{"formula": "rhombohedral ordered W0.5Mo0.5S2", "sg": "No. 160", "case": "In-for-Mo substitution (In_Mo), 1 in 4", "xc": "WC", "remark": "doubtful: it includes the strain energy of another functional's geometry", "substitution energy E_sub [eV]": 5.63}
{"formula": "rock-salt BaSe", "sg": "Fm-3m", "case": "(110) surface, 11.6 Å film", "lab value": "BaSe (cubic, Fm-3m): electron affinity = 0.95 eV (298 K)", "xc": "PBEsol+D3", "E_vac − E_CBM [eV]": 2.32}
{"formula": "ferroelectric lithium metatantalate", "sg": "No. 161", "case": "neutral Ta-on-Li antisite (Ta_Li), 40-atom cell, from the pure elements", "xc": "WC", "remark": "doubtful: it includes the strain energy of another functional's geometry", "formation enthalpy [eV]": 3.81}
{"formula": "(001)-oriented rocksalt hafnium(IV) carbide surface", "sg": "No. 225", "case": "7.0 Å film", "lab value": "HfC (phase not stated): mean surface energy = 1.825 J/m² (1773 K, multiphase equilibrium)", "xc": "GGA-PBEsol", "remark": "doubtful: it includes the strain energy of another functional's geometry", "specific surface energy [J/m²]": 2.03}
{"formula": "(100)-oriented tetragonal HgAg2SiTe4 surface", "sg": "No. 121", "case": "15.7 Å film", "xc": "HSEsol", "E_vac − E_CBM [eV]": 4.71}
{"formula": "(11-20)-oriented rhombohedral SnZnCTe surface", "sg": "No. 160", "case": "3.8 Å film", "xc": "PET-MAD-S 1.6 (machine-learned potential)", "specific surface energy [J/m²]": 0.45}
{"formula": "hexagonal tantalum(IV) selenide", "sg": "No. 194", "xc": "optB88-vdW", "remark": "doubtful", "DOS within ~0.4 eV of EF [states/eV per atom]": 0.660}
{"formula": "(100)-oriented orthorhombic NiPtSi2 surface", "sg": "No. 31", "case": "3.5 Å film", "xc": "GGA-PBEsol", "work function [eV]": 4.59}
{"formula": "(11-20)-oriented rhombohedral ordered HgSe0.5Te0.5 surface", "sg": "No. 160", "case": "4.6 Å film", "xc": "r²SCAN", "E_vac − E_CBM [eV]": 3.92}
{"formula": "orthorhombic In2Al2P2AsSb", "sg": "No. 25", "xc": "BLYP", "remark": "doubtful: the gap is so narrow that the bands may be inverted", "average electron effective mass [m_e]": 0.04}
{"formula": "monoclinic Zn2CdMg2O5", "sg": "No. 8", "xc": "DFT-LDA", "calculated largest energy gap near the Fermi level [eV]": 0.983, "calculated gap between the highest occupied and lowest unoccupied levels [eV]": 0.983}
{"formula": "rhombohedral Si2CGe", "sg": "No. 160", "xc": "DFT-LDA", "formation energy from the elements [eV/atom]": 0.35}
{"formula": "1T-PtSSe", "case": "two-dimensional crystal, 1 layer", "xc": "PBE+D3(BJ)", "formation energy from the elements [eV/atom]": -0.26}
{"formula": "cubic ordered Cs0.25Rb0.75H", "sg": "No. 221", "xc": "GGA-PBEsol", "bulk modulus B [GPa]": 12}
{"formula": "tetragonal ZrHfGe2O8", "sg": "No. 82", "case": "neutral Ge vacancy defect (Vac_Ge) (site 1 of 2), 24-atom cell", "xc": "GGA-PBE", "average outward breathing displacement of the defect's nearest neighbours [Å]": 0.190, "largest displacement of a host atom [Å]": 0.203}
{"formula": "Nb2WMo", "sg": "Cmm2", "xc": "GGA-PBEsol", "DOS within ~0.2 eV of EF [states/eV per atom]": 0.650}
{"formula": "monoclinic AlGa2In2P5", "sg": "No. 8", "case": "neutral Ga vacancy defect (Vac_Ga) (site 1 of 2), 30-atom cell, from the pure elements", "xc": "PET-OMat-S+D3(BJ) (machine-learned potential)", "formation enthalpy [eV]": 4.23}
{"formula": "(110)-oriented tetragonal TeSe surface", "sg": "No. 123", "case": "17.2 Å film", "xc": "PW91", "remark": "doubtful", "DOS within ~0.2 eV of EF [states/eV per atom]": 0.607}
{"formula": "cubic Cd4RbK3Cl12", "sg": "No. 229", "xc": "MACE-MPA-0 (machine-learned potential)", "highest Γ-point phonon frequency of the simulation cell [cm⁻¹]": 269.5}
{"formula": "(11-20)-oriented rhombohedral zinc silicon nitride surface", "sg": "No. 160", "case": "6.2 Å film", "xc": "GGA-PBE", "specific surface energy [J/m²]": 1.01}
{"formula": "(0001)-oriented hexagonal titanium surface", "sg": "No. 191", "case": "7.5 Å film", "xc": "GGA-PBEsol", "avg. NN distance rNN [Å]": 2.667, "separation of the film's two opposite outermost atomic planes [Å]": 5.273, "shortest interatomic distance [Å]": 2.602}
{"formula": "(100)-oriented orthorhombic ordered Ga0.5Al0.5N surface", "sg": "No. 31", "case": "6.3 Å film", "xc": "PBE+D3(BJ)", "remark": "doubtful: it includes the strain energy of another functional's geometry", "specific surface energy [J/m²]": 2.36}
{"formula": "TiPt8", "sg": "I4/mmm", "xc": "r²SCAN", "DOS within ~0.4 eV of EF [states/eV per atom]": 0.824}
{"formula": "BN", "sg": "F-43m", "lab value": "band gap = 6.4 eV (zincblende, 300 K, indirect)", "xc": "PBE0@PBE", "calculated electronic band gap [eV]": 6.48}
{"formula": "TaTiC2", "sg": "P4/mmm", "case": "(110) surface, 8.8 Å film", "xc": "GGA-PBEsol", "work function [eV]": 3.89}
{"formula": "CoF3", "sg": "R-3c", "case": "(10-10) surface, 7.4 Å film", "xc": "PBE+U", "remark": "not the ground state", "IP [eV]": 8.27}
{"formula": "(100)-oriented tetragonal Pb4AuRh surface", "sg": "No. 97", "case": "10.7 Å film", "xc": "DFT-LDA", "work function [eV]": 3.95}
{"formula": "Ge2SeTe", "sg": "Cm", "xc": "GGA-PBEsol", "remark": "without LO-TO splitting", "highest Γ-point phonon frequency [cm⁻¹]": 182}
{"formula": "elemental iron", "case": "thin (111)-oriented layer, about 12 Å thick", "xc": "GGA-PBEsol", "DOS within ~0.2 eV of EF [states/eV per atom]": 1.214, "spin polarization P close to the Fermi level [%]": 18.46, "largest local magnetic moment (spin contribution) [μB]": 2.733}
{"formula": "orthorhombic Ga4In2PAs5", "sg": "No. 25", "case": "neutral As vacancy defect (Vac_As) (site 1 of 3), 24-atom cell", "xc": "GGA-PBEsol", "calculated gap between the highest occupied and lowest unoccupied levels [eV]": 0.000}
{"formula": "ZnGePAs", "sg": "R3m", "case": "(11-20) surface, 3.9 Å film", "xc": "GGA-PBEsol", "E_vac − E_CBM [eV]": 4.36}
{"formula": "trigonal ordered Hf0.5Ti0.5S2", "sg": "No. 164", "case": "Bi-for-S substitution (Bi_S) (next to 3 Ti), 1 in 16", "xc": "vdW-DF", "calculated gap between the highest occupied and lowest unoccupied levels [eV]": 0.000}